Calculated properties

compound  symmetry  system  method  remark  result
4H-silicon carbide  P63mc, no. 186  V_Si–Cl_C pair, hexagonal C site plus cubic (k) Si site, M(q = 0) = 1 μ_B, M(q = -1) = 0 μ_B  HSE06 + one-dimensional multiphonon theory  the carrier changes its orbital on the way; other routes probably dominate; such values missed their lab check badly, and real capture can be far faster  direct non-radiative multiphonon capture cross-section for electrons at 300 K, defect initially in charge state 0 1.4e-18 cm²; direct non-radiative multiphonon capture cross-section for electrons at 150 K, defect initially in charge state 0 1.2e-18 cm²; direct non-radiative multiphonon capture cross-section for electrons at 450 K, defect initially in charge state 0 2.4e-18 cm²; direct multiphonon electron capture coefficient at 300 K for the defect in charge state 0 2.7e-11 cm³/s; apparent activation energy for thermally activated electron capture, from σ_n(T) near 300 K, capture at charge 0 0.02 eV
alpha-alumina  R-3c, no. 167  H_i–F_O pair, M_tot = 1 μ_B at q = -1, M_tot = 0 μ_B at q = -2, metastable state at q = -1  r²SCAN + one-dimensional multiphonon theory with HSE06 coupling  one charge is never the lowest (negative U); it has rearranged away from the named sites; such values missed their lab check badly, and real capture can be far faster  direct non-radiative multiphonon capture cross-section for electrons at 300 K, defect initially in charge state -1 2.6e-19 cm²
monoclinic hafnium oxide  -  H_i–Ta_Hf pair, total magnetization (μB): 0 for q = 0, 1 for q = -1  r²SCAN + one-dimensional multiphonon theory with HSE06 coupling  from an extrapolated curve; such values missed their lab check badly, and real capture can be far faster  direct non-radiative multiphonon capture cross-section for electrons at 300 K, defect initially in charge state 0 4.4e-15 cm²
rutile titanium dioxide  -  point defect Fe_Ti, total magnetization (μB): 4 for q = 0, 5 for q = -1  DD-r²SCAN + one-dimensional multiphonon theory with HSE06 coupling  depends on the cell's size; from an extrapolated curve; such values missed their lab check badly, and real capture can be far faster  direct non-radiative multiphonon capture cross-section for electrons at 300 K, defect initially in charge state 0 3e-21 cm²
wurtzite gallium nitride  -  F_i–Li_Ga pair, total magnetization (μB): 1 for q = 0, 0 for q = -1  HISS + one-dimensional multiphonon theory with HSE06 coupling  the same atoms are lower as another defect; such values missed their lab check badly, and real capture can be far faster  direct non-radiative multiphonon capture cross-section for electrons at 300 K, defect initially in charge state 0 4.8e-24 cm²